Computed values

According to r2SCAN, the Si vacancy at the 30° Shockley partial dislocation in silicon [Fd3̄m, #227] (Burgers vector 1/6⟨112⟩, line along ⟨110⟩, glide plane (111), core structure: glide set, with its core atoms paired along the line, one defect per 15.4 Å of line) (remark: not checked against measurements) has a charge transition level ε(+1/0) in the bulk, relative to the VBM of 0.03 eV, a charge transition level ε(0/-1) in the bulk, relative to the VBM of 0.56 eV and a charge transition level ε(-1/-2) in the bulk, relative to the VBM of 0.70 eV. According to HSE06 on r2SCAN geometries, the As vacancy at the As-core 30° Shockley partial in gallium arsenide [F4̄3m, #216] (Burgers vector 1/6⟨112⟩, line along ⟨110⟩, glide plane (111), core structure: glide set, with its core atoms paired along the line, one defect per 16.0 Å of line) (remark: not checked against measurements; includes the potential of a charged line, which depends on the cell) has a (+1/-1) transition level above the bulk valence band maximum for the defect at the dislocation core of 0.38 eV. According to r2SCAN, magnesium on the gallium sublattice at a threading mixed dislocation with b = 1/3⟨11-23⟩ in gallium nitride [P6₃mc, #186] (slip vector 1/3⟨11-23⟩, slip plane (11̄00), line sense [0001], minimum-energy core found, single defect in a cell 10.4 Å long along the line) (remark: not checked against measurements) has a (+1/-1) transition level above the bulk valence band maximum for the defect at the dislocation core of 0.79 eV and a charge transition level ε(0/-1) in the bulk, relative to the VBM of 0.07 eV. At the r2SCAN level, interstitial H at the Si core of the basal 30° Shockley partial in SiC [P63mc] (4H polytype, Burgers vector 1/3⟨1-100⟩, line along ⟨11-20⟩, glide plane (0001), core structure: glide set, with its core atoms paired along the line, one defect per 12.3 Å of line) (remark: not checked against measurements) shows a (+1/-1) transition level above the bulk valence band maximum for the defect at the dislocation core of 1.99 eV and a charge transition level ε(+1/-1) in the bulk, relative to the VBM of 1.35 eV.